At the r²SCAN level, CdGa4Sb4S (Cm) shows a formation energy of -0.3 eV/atom. According to r²SCANh, Ca7Cu16ZnS16 (C2) has a formation energy of -1.1 eV/atom. At the r²SCAN+rVV10 level, monoclinic La6Ir3Ag intermetallic (P21/m) shows a formation energy of -0.6 eV/atom. According to r²SCAN, Sr2Bi3 (Pnna) has a formation energy of -0.8 eV/atom. At the r²SCAN+rVV10 level, monoclinic AgAl3As2Te2 (Pm) shows a formation energy of -0.4 eV/atom. According to r²SCAN, tetragonal technetium gallium silicide (TcGaSi) (I4mm) has a formation energy of -0.5 eV/atom. According to r²SCAN+rVV10, BaLa2O4 (Fd-3m) has a formation energy of -3.4 eV/atom. At the r²SCAN level, Zr2Ti3Ge4 (P21/c) shows a formation energy of -0.9 eV/atom. According to r²SCAN, Nb4VGe3 (I4/mcm) has a formation energy of -0.5 eV/atom. According to r²SCAN, tetragonal Co3Pd5 intermetallic (P4/mmm) has a formation energy of 0.0 eV/atom. According to r²SCAN+rVV10, orthorhombic copper aluminum selenide (Cu2AlSe3) (Imm2) has a formation energy of -0.6 eV/atom. According to r²SCAN, orthorhombic Y2Ir intermetallic (Pnma) has a formation energy of -0.7 eV/atom. According to DFT-LDA, rhombohedral As3Te4 (R-3m) has a formation energy of 0.0 eV/atom. According to r²SCAN, triclinic WTe3O12 (P-1) has a formation energy of -1.3 eV/atom. According to r²SCAN, orthorhombic Y2Zn3 intermetallic (Cmcm) has a formation energy of -0.4 eV/atom. At the r²SCAN+rVV10 level, HfCuGeAs (P4/nmm) shows a formation energy of -0.6 eV/atom.